DFT results

HSE06 gives YAsO<sub>3</sub> (No. 14) a theoretical least direct gap of 4.08 eV and a theoretical band gap with spin-orbit coupling of 3.97 eV.